Calculations on tetragonal VSn3 (space group I4/mmm) with hybrid DFT (HSE06) yield a lowest optical phonon at the zone centre (negative if imaginary) of 72.48 cm⁻¹. Calculations on CaLa2GeN (space group P4/mmm) with DFT-PBEsol yield a lowest optical phonon at the zone centre (negative if imaginary) of 69.62 cm⁻¹. Calculations on orthorhombic Ca3YLu2Ni6 (space group Cmmm) (in the Ca3YLu2Rh6 lattice) with PET-OMat-S (machine-learned potential) yield a lowest optical phonon at the zone centre (negative if imaginary) of 57.36 cm⁻¹. Calculations on orthorhombic K3TaS2Se2 (space group Fmm2) with DFT-PBEsol yield a lowest optical phonon at the zone centre (negative if imaginary) of 54.29 cm⁻¹, a mean electronic relative permittivity of 4.126 and a long-wavelength refractive index (mean over directions) of 2.031. With PET-OMat-S (machine-learned potential), we obtain for scheelite-type BaWO4 (space group I41/a) (+1.2% shear strain between [110] and [001]) a lowest optical phonon at the zone centre (negative if imaginary) of 58.60 cm⁻¹. Calculations on tetragonal CaRhNiSi2 (space group I-4m2) with DFT (r2SCAN) yield a lowest optical phonon at the zone centre (negative if imaginary) of 173.8 cm⁻¹. With MACE-MPA-0 (machine-learned potential), we obtain for trigonal MgTlO6Br (space group P312) (in the MgTlO6I lattice) a lowest optical phonon at the zone centre (negative if imaginary) of 91.19 cm⁻¹. With HSE06+D3(BJ), we obtain for Nb2CdCl6 (space group C2/m) a lowest optical phonon at the zone centre (negative if imaginary) of 56.85 cm⁻¹. With PET-MAD-S 1.6 (machine-learned potential), we obtain for Mg3CdS3Se (space group Cm) a lowest optical phonon at the zone centre (negative if imaginary) of 62.84 cm⁻¹. Calculations on tetragonal WPt2Cu (space group P4/mmm) with EAM (force field) yield a lowest optical phonon at the zone centre (negative if imaginary) of 70.39 cm⁻¹. With vdW-DF-cx, we obtain for SrMgZnGa2 (space group I-4m2) a lowest optical phonon at the zone centre (negative if imaginary) of 98.02 cm⁻¹. With DFT (r2SCAN), we obtain for trigonal ordered Ga0.75Al0.25P0.5As0.5 (space group P3m1) (uniaxial strain ∥ [1-100]: +1.6%) a lowest optical phonon at the zone centre (negative if imaginary) of 53.52 cm⁻¹.